| formula | system | functional | remark | shortest bond from adsorbate N to surface Ti [Å] | largest change in N-H bond length on adsorption [Å] |
|---|---|---|---|---|---|
| NH2 on clean tetragonal SrTiO3(001) with an outermost TiO2 layer | undissociated, 0.83 molecules/nm² | r2SCAN+rVV10 | the real surface's reconstruction is left out | 2.12 | -0.010 |